First-principles data

Crystal & Symmetry & Method & Result \\
\hline
TlAlO2 & Fd-3m & DFT-r2SCAN & band gap pressure coefficient 18.1 meV/GPa; calculated derivative of the band gap with respect to ln V -1.93 eV; calculated a$_{V}$ (lowest direct gap) -2.37 eV; K 107 GPa \\
rhombohedral Ta$_{4}$Cr$_{9}$ & R-3m & DFT-r2SCAN & cell volume per atom 13.7 Å³/atom \\